DFT results

compound  symmetry  system  theory  remark  result  measured
MgZn4Te5  I-4m2  -  GGA-PBEsol  -  θD from the mean sound velocity 212.0 K  -
MgZnSi₂P₄  I-4  -  r2SCAN meta-GGA  -  reciprocal of the direction-averaged inverse hole effective mass 0.331 m_0  -
ordered Ge₀.₃₇₅Si₀.₆₂₅  I-42m  -  r2SCAN meta-GGA  -  atomic volume 21.0 Å^3/atom  -
Cd2Ga2O5  R3m  -  r2SCAN meta-GGA  -  atomic volume 12.5 Å^3/atom  -
BiSb₃S₄F₄  Pm  -  HSE06+D3(BJ)  -  largest normal-mode wavenumber at the simulation cell's Brillouin-zone center 367.0 cm⁻¹  -
intermetallic TaW₄Ru  P-3m1  -  BLYP  -  formation energy per atom 0.00 eV per atom  -
Sr2CdO3  I4/mmm  -  GGA-PBEsol  -  mean high-frequency relative permittivity 4.807; n∞ (orientational average) 2.192  -
Ga₄NP₂Sb  P3m1  uniaxial [1-100] strain of +1%  HISS  -  atomic volume 19.6 Å^3/atom  -
intermetallic Sr₂NiAl  R3m  -  OFR2  -  atomic volume 31.7 Å^3/atom  -
yttrium scandium indium nitride (YSc₂In₃N₆)  P3m1  -  r2SCAN meta-GGA  -  calculated direct gap Eg,dir 2.021 eV  -
MoSTe  R3m  (0001) plane strained biaxially by +2%  PBEsol+DMFT  -  maximum dynamically screened moment of a d shell in the paramagnetic state 0.065 Bohr magnetons; maximum short-time (τ = 0) d-shell moment 1.776 Bohr magnetons  -
ordered Mg₀.₇₅Cd₀.₂₅O  Imm2  -  PET-MAD-S 1.6+D3(BJ) (machine-learned potential)  without LO-TO splitting  maximum zone-center phonon frequency (no LO-TO splitting) 618 cm⁻¹  -
strontium tin selenide (Sr₂SnSe₃)  P-3m1  -  GGA-PBEsol  -  lattice constant a 4.339 Å; c lattice constant 10.66 Å; ρ_calc 5.073 g cm⁻³; mean NN distance 3.062 Å  -
intermetallic TiCo₂Al₃  P4/mmm  -  HSE06 hybrid DFT  -  near-Fermi-level density of states (DOS, window half-width ≈ 0.2 eV) 0.352 states/eV per atom  -
Al4Se5S  P1  -  SOGGA  -  atomic volume 23.5 Å^3/atom  -
monoclinic MgWO₄  -  (001) plane strained biaxially by -0.8%  r2SCAN meta-GGA  without LO-TO splitting  maximum zone-center phonon frequency (no LO-TO splitting) 929 cm⁻¹  unstrained MgWO4 (wolframite, P2/c): highest zone-centre phonon = 916.8 cm⁻¹ (298 K, highest Raman-active mode, Ag; infrared modes not listed, Raman spectroscopy)